{"formula": "(11-20) MgCdZnO3 surface", "sg": "P3m1", "case": "8.4 Å film", "xc": "DFT-PBE", "surface energy [J/m²]": 0.8}
{"formula": "(11-20) Ti2CN surface", "sg": "R-3m", "case": "6.1 Å film", "xc": "DFT-PBE", "surface energy [J/m²]": 3.1}
{"formula": "(1 1 1) face-centered cubic Zr surface", "case": "5.1 Å film", "xc": "MEAM (force field)", "surface energy [J/m²]": 2.1, "experiment": "Zr (α (hcp), P63/mmc): mean surface energy 1.9 J/m²"}
{"formula": "(0 1 0) InGaAsSb surface", "sg": "Pmm2", "case": "15.4 Å film", "xc": "PET-OMAD-S (machine-learned potential)", "surface energy [J/m²]": 0.5}
{"formula": "galena (PbS)", "sg": "Fm-3m", "case": "(001) surface, 11.9 Å film", "xc": "PET-MAD-S 1.6 (machine-learned potential)", "surface energy [J/m²]": 0.2}
{"formula": "(1 1 0) NbP surface", "sg": "I41md", "case": "7.0 Å film", "xc": "DFT (LDA)", "remark": "doubtful: it includes the strain energy of another functional's geometry", "surface energy [J/m²]": 2.6}
{"formula": "MgZn3S4", "sg": "Pmn21", "case": "(100) surface, 3.8 Å film", "xc": "SevenNet-0 (machine-learned potential)", "surface energy [J/m²]": 0.4}
{"formula": "B2 CoFe", "sg": "Pm-3m", "case": "(110) surface, 9.9 Å film", "xc": "DFT-PBEsol", "surface energy [J/m²]": 2.7}
{"formula": "low quartz (SiO2)", "case": "(0001) surface plane, 10.9 Å film", "xc": "DFT-PBE", "remark": "doubtful: it includes the strain energy of another functional's geometry", "surface energy [J/m²]": 2.2, "experiment": "SiO2 (quartz, P3121): mean surface energy 0.78 J/m² (powder)"}
{"formula": "alumotantite (AlTaO4)", "case": "(0 1 0) surface plane, 11.3 Å film", "xc": "DFT-r2SCAN", "surface energy [J/m²]": 1.4}
{"formula": "K3P", "sg": "P63/mmc", "case": "(0001) surface, 20.3 Å film", "xc": "revPBE+D3(BJ)", "remark": "doubtful: it includes the strain energy of another functional's geometry", "surface energy [J/m²]": 0.4}
{"formula": "zinc-blende InP", "sg": "F-43m", "case": "(110) surface, 6.3 Å film", "xc": "RPBE+D3(BJ)", "remark": "doubtful: it includes the strain energy of another functional's geometry", "surface energy [J/m²]": 1.0, "experiment": "surface energy 0.86 J/m² (single crystal, (110) face, indentation bend fracture)"}
{"formula": "(0 0 1) FeB surface", "sg": "Cmcm", "case": "10.3 Å film", "xc": "DFT-PBEsol", "remark": "doubtful: it includes the strain energy of another functional's geometry", "surface energy [J/m²]": 3.4}
{"formula": "(1 0 0) HgGeSe2 surface", "sg": "Pmn21", "case": "5.9 Å film", "xc": "DFT-PBE", "surface energy [J/m²]": 0.3}
{"formula": "BaAgAs", "sg": "P63/mmc", "case": "(11-20) surface, 9.1 Å film", "xc": "PET-MAD-S 1.6 (machine-learned potential)", "surface energy [J/m²]": 0.8}
{"formula": "(0 1 0) Ca2Si2As3Br3 surface", "sg": "Cm", "case": "6.2 Å film", "xc": "DFT-PBEsol", "surface energy [J/m²]": 0.0}
{"formula": "(1 1 0) InSb surface", "case": "11.6 Å film", "xc": "DFT-r2SCAN", "surface energy [J/m²]": 0.4}
{"formula": "(0 0 1) TiNbN2 surface", "sg": "I41/amd", "case": "4.3 Å film", "xc": "PET-OMAD-S (machine-learned potential)", "surface energy [J/m²]": 1.1}
{"formula": "(11-20) BeZn2S2Se surface", "sg": "P3m1", "case": "5.6 Å film", "xc": "PET-OMat-S (machine-learned potential)", "surface energy [J/m²]": 0.3}
{"formula": "(0 0 1) AlCu surface", "sg": "Pmmn", "case": "5.2 Å film", "xc": "EAM (force field)", "surface energy [J/m²]": 1.2}
{"formula": "(10-10) ordered Hf0.5Zr0.5 surface", "sg": "R-3m", "case": "4.5 Å film", "xc": "PET-OMAD-S (machine-learned potential)", "surface energy [J/m²]": 1.6}
{"formula": "(11-20) ordered MgS0.5Te0.5 surface", "sg": "P3m1", "case": "6.4 Å film", "xc": "DFT-r2SCAN", "remark": "doubtful: it includes the strain energy of another functional's geometry", "surface energy [J/m²]": 0.4}
{"formula": "Pt2Mo-type VNi2", "sg": "Immm", "case": "(001) surface, 7.4 Å film", "xc": "DFT-PBEsol", "remark": "doubtful: it includes the strain energy of another functional's geometry", "surface energy [J/m²]": 3.1}
{"formula": "(11-20) InGa2AlSb4 surface", "sg": "R3m", "case": "4.4 Å film", "xc": "DFT-PBE", "remark": "doubtful: it includes the strain energy of another functional's geometry", "surface energy [J/m²]": 0.3}
{"formula": "(0 1 0) ordered Ga0.5Al0.5N surface", "sg": "Cm", "case": "7.9 Å film", "xc": "PBE+D3", "remark": "doubtful: it includes the strain energy of another functional's geometry", "surface energy [J/m²]": 2.3}
{"formula": "(10-10) Ta2ZrN3 surface", "sg": "P-62m", "case": "4.6 Å film", "xc": "optB88-vdW", "remark": "doubtful: it includes the strain energy of another functional's geometry", "surface energy [J/m²]": 3.2}
{"formula": "ZnAl", "sg": "R-3m", "case": "(11-20) surface, 5.7 Å film", "xc": "WC", "remark": "doubtful: it includes the strain energy of another functional's geometry", "surface energy [J/m²]": 1.2}
{"formula": "(0 1 0) BiSbSeTe2 surface", "sg": "Cm", "case": "6.4 Å film", "xc": "DFT-PBEsol", "surface energy [J/m²]": 0.5}
{"formula": "(0 1 0) ordered In0.5Ga0.5N surface", "sg": "Cm", "case": "10.1 Å film", "xc": "PET-OMAD-S (machine-learned potential)", "surface energy [J/m²]": 1.6}
{"formula": "Ca2NF", "sg": "R-3m", "case": "(11-20) surface, 7.1 Å film", "xc": "SevenNet-0 (machine-learned potential)", "surface energy [J/m²]": 0.9}
{"formula": "(1 1 1) L12 AlFe3 surface", "case": "6.2 Å film", "xc": "DFT-PBEsol", "surface energy [J/m²]": 2.4}
{"formula": "(1 1 0) Ti2ZnSi surface", "sg": "Pmmm", "case": "8.9 Å film", "xc": "DFT-PBEsol", "surface energy [J/m²]": 1.8}